Calculated properties

We ran a mean-field microkinetic model on optB88-vdW//rev-vdW-DF2 (worse than guessing on published processes) on deposition of rhodium on Rh(211) by thermal ALD cycles of Rh(CF3COCHCOCF3)(CO)₂/NH₃ (doses: 10 Pa for 2 s then 100 Pa for 10 s, with 5 s purges, hfac: hexafluoroacetylacetonate) (remark: this model missed its lab check; every site acts as a step edge in the model; the precursor already loosens a ligand as it lands; the model has no sink for the precursor's carbon, so any that stays limits growth; self-limited growth, with solid C favoured) and found that its net Rh GPC at 300 °C is 2.3 atoms/nm².